Calculated properties

We ran GGA-PBEsol on AlIn3As4 on AlIn3As4 at +0.25% strain, cation first, with Ge–Ge pairs and found that its abs(ε_barrier) is 0.250 %.